the product complex of the gas-phase ligand exchange Cu(dmap)2 + Al(CH3)2Cl → Cu(dmap)Cl + Al(dmap)(CH3)2 (doublet; dmap: 1-dimethylamino-2-propoxide) was studied in PW6B95-D3(BJ)//ωB97X-D3(BJ) (remark: not checked against measurements), where its 298 K enthalpy referenced to the isolated reactants equals -244.3 kJ/mol.
Within TASK, interstitial O near the interface of amorphous HfO2 on amorphous InGaZnO4 (3.8 Å into the amorphous HfO2 from interface 1, bonded to 3 Hf at charge +2, bonded to 1 Ga + 2 Hf + 1 In at charge -2) (remark: one site in one model; a metastable level in HSE06; the defect moves or rebonds away from this site; not converged with the cell's size; the same calculation in HSE06 missed its lab check) is found to have a thermodynamic charge-state transition energy (+2/+1) measured from the valence band top of amorphous InGaZnO4 of 1.04 eV.